Simulation summary

Calculations on CaNi3Zn2 [Cmmm] with r2SCAN meta-GGA yield a magnetic moment of 0.0 μ_B/atom.
With r2SCAN meta-GGA, we obtain for LiBe4P3 [R-3m] a magnetic moment of 0.0 μ_B/atom.
Calculations on MnCo7 [Im-3m] with r2SCAN meta-GGA yield a magnetic moment of 2.1 μ_B/atom.
With r2SCAN+U, we obtain for Ca8AlCr7F40 [P-1] (remark: the magnetic order is undecided) a magnetic moment of 0.1 μ_B/atom.
Calculations on Sr4AlSn5O16 [Cm] with r2SCAN meta-GGA (remark: the magnetic order is undecided) yield a magnetic moment of 0.0 μ_B/atom.
Calculations on Zr3Bi2Te [Cmcm] with r2SCAN meta-GGA yield a magnetic moment of 0.0 μ_B/atom.
With r2SCAN+rVV10, we obtain for HgCd4Se4S [Imm2] a magnetic moment of 0.0 μ_B/atom.
Calculations on AgTi8O12(SO4)7 [P1] with r2SCAN meta-GGA yield a magnetic moment of 0.0 μ_B/atom.
Calculations on gahnite (ZnAl2O4) with r2SCAN+rVV10 yield a magnetic moment of 0.0 μ_B/atom.
With r2SCAN meta-GGA, we obtain for MgTi2Al3 [Cmmm] a magnetic moment of 0.0 μ_B/atom.
Calculations on Ho3TlC [Pm-3m] with r2SCAN+rVV10 (remark: 4f moments left out) yield a magnetic moment of 0.0 μ_B/atom.
Calculations on Ca8BiTa11O38 [P2] with r2SCANh yield a magnetic moment of 0.0 μ_B/atom.
With r2SCAN meta-GGA, we obtain for WPd3 [I4/mmm] a magnetic moment of 0.0 μ_B/atom.
With r2SCANh, we obtain for LaY17Ir6O36 [P1] a magnetic moment of 0.0 μ_B/atom.
Calculations on delafossite SmCuO2 with HSE06 hybrid DFT (remark: 4f moments left out) yield a magnetic moment of 0.0 μ_B/atom.
Calculations on MgTeO4 [P2/c] with r2SCANh yield a magnetic moment of 0.0 μ_B/atom.